First-principles data

r²SCAN+U predicts that copper nickel tin oxide (Cu2NiSnO4) (space group No. 10) has a bulk over shear modulus of 2.94, a longitudinal sound speed of 5.84 km/s, a transverse sound speed of 2.83 km/s, a mean sound speed of 3.18 km/s, a Debye temperature of 411 K and a minimum lattice thermal conductivity of 1.2 W/(m K).

r²SCAN predicts that AuSc4SeS2 (space group No. 10) has a plasma frequency of 3.25 eV, a rms Fermi velocity of 3.68 ×10⁵ m/s, a resistivity times mean free path of 18.2 ×10⁻¹⁶ Ω m², a lowest plasma frequency of 2.75 eV, a highest plasma frequency of 3.60 eV and a resistivity times mean free path along best axis of 15.1 ×10⁻¹⁶ Ω m².

r²SCAN predicts that nickel bismuth sulfide (Ni2BiS) (space group No. 122) has a width of hyperbolic range of 0.00 eV and a mean interband ε2 from 800 to 2500 nm of 40.

r²SCAN+rVV10 predicts that bismuth manganese selenide (Bi2MnSe4) (space group No. 12) has a gap slope with pressure of -5.1 meV/GPa, a computed gap slope with log volume of 0.25 eV, a computed least direct gap slope with log volume of -0.36 eV, a log moment slope with log volume of 0.13 and a hydrostatic bulk modulus of 48.2 GPa.

r²SCAN shifted to the HSE06 gap predicts that K3In(AsO4)2 (space group No. 12) has a refractive index at long wavelengths of 1.68, an electronic permittivity of 2.83, a refractive index at 589 nm of 1.70, a birefringence at long wavelengths of 0.016, a birefringence at 589 nm of 0.016 and a Abbe number of 48.

r²SCAN+rVV10 predicts that silver uranium chloride (AgUCl6) (space group No. 12) has a shear modulus of 8.4 GPa, a Young's modulus of 21.8 GPa, a Poisson ratio of 0.30, a density of 4.30 g/cm³, a hydrostatic bulk modulus of 16.8 GPa and a universal anisotropy index of 1.1.

r²SCAN+rVV10 predicts that scandium plutonium iodide (ScPuI4) (space group No. 10) has a states at the Fermi level per eV per atom of its element (Sc 3d) of 0.70, a states at the Fermi level per eV per atom of its element (Pu 6d) of 0.20, a states at the Fermi level per eV per atom of its element (Pu 5f) of 1.09 and a states at the Fermi level per eV per atom of its element (I 5p) of 0.027.

r²SCAN predicts that Ba2MgAg7 (space group P-4m2) has a field gradient Vzz (Ba) of 1.83 ×10²¹ V/m², a field gradient's asymmetry (Ba) of 0.52, a quadrupole coupling size (Ba) of 10.4 MHz, a highest NQR line (Ba) of 5.44 MHz, a field gradient Vzz (Mg) of 0.32 ×10²¹ V/m² and a field gradient's asymmetry (Mg) of 0.00.

r²SCAN+rVV10 predicts that indium sulfide (In2S5) (space group No. 9) has an elastic constant (C11) of 61.9 GPa, an elastic constant (C12) of 15.1 GPa, an elastic constant (C13) of 23.7 GPa, an elastic constant (C22) of 43.8 GPa, an elastic constant (C23) of 25.2 GPa and an elastic constant (C33) of 43.8 GPa.

r²SCAN predicts that intermetallic TiTaRh2 (space group No. 123) has a states at the Fermi level per eV per atom of its element (Ti 3d) of 0.39, a states at the Fermi level per eV per atom of its element (Ta 5d) of 0.50 and a states at the Fermi level per eV per atom of its element (Rh 4d) of 0.28.

r²SCAN + spin-orbit coupling gives strontium vanadium nitride (Sr2VN3) (space group No. 64) a r2SCAN gap with the coupling of 1.83 eV.

r²SCAN gives intermetallic La2Rh2Zn (space group No. 15) a shear modulus of 22.9 GPa, a Young's modulus of 63.2 GPa, a Poisson ratio of 0.38, a density of 8.29 g/cm³, a hydrostatic bulk modulus of 84.9 GPa and a universal anisotropy index of 0.99.

r²SCAN predicts that Zr2Pd9Cu (space group P4/mmm) has a formation energy of -0.60 eV/atom.

r²SCAN+rVV10 predicts that Ba2AuSb2 (space group C2/m) has an interband ε2 (3 eV) of 9.6 and an interband ε2 (5 eV) of 7.4.

r²SCAN predicts that Pd2InBi (space group P4/mmm) has a mean Bader charge (Pd) of -0.48 e, a mean Bader charge (In) of 0.70 e and a mean Bader charge (Bi) of 0.27 e.

r²SCAN+rVV10 predicts that C14H17BrN2 (space group No. 4) has an electron mass (along b) of 2.5 m_e, an electron mass (along a) of 3.7 m_e and an electron mass (normal to the ab plane) of 13 m_e.